Compound; Space group; System; Method; Calculated electronic band gap [eV]; lab value
V2Al5Ge; P4/mmm, #123; -; r²SCAN; 0.00; -
CsAg2CdAlS4; P2/c; -; HSE06; 3.27; -
NaCaAlTeO6; R3, #146; -; HSE06; 4.27; -
ZnIn2(P2S6)2; P2, #3; -; r2SCAN+rVV10; 1.99; -
LiAgScInO4; P21/m; -; evGW0; 3.69; -
BaGd2O4; Pnma; -; HSE06; 4.68; -
Pt2AsTe3; C2/m, #12; -; r²SCAN; 0.00; -
KLiCuPO4; P21, #4; -; HSE06; 4.51; -
WTeS; Cm, #8; -; HSE06; 1.40; -
SrMg2Ge2; I4/mmm, #139; -; r²SCAN; 0.00; -
GaAl3Ge2SbAs3; R3m, #160; -; r²SCAN; 0.42; -
Li3Cd28VSe32; P-43m, #215; -; HSE06; 1.32; -
Sc3BO6; Pnma; -; HSE06; 6.11; -
TiP2O7; P63/m; -; r²SCAN; 3.51; -
CsNi4As2; R-3m, #166; -; r²SCAN; 0.00; -
Cs2Pt(TeO3)Cl2; P-1, #2; -; HSE06; 3.10; -
KNaBi2Se4; P2/m, #10; -; HSE06; 1.70; -
Ta2N3; P63/mmc, #194; -; r²SCAN; 0.00; -
molybdomenite (lead selenite); -; -; an optimally tuned hybrid with spin-orbit coupling; 4.42; band gap = 3.17 eV
Pd(SeO3)2; P-3, #147; -; r2SCAN+rVV10; 0.92; -
Ge3MoTe3O2F16; C2, #5; -; DD-r2SCANH with spin-orbit coupling; 3.67; -
PbThO3; P4/nmm, #129; -; HSE06; 3.19; -
indium vanadate; P-1, #2; -; HSE06; 4.79; -
CaHgF4; P4/mmm; start: r²SCAN; GW (G0W0 from r2SCAN); 5.76; -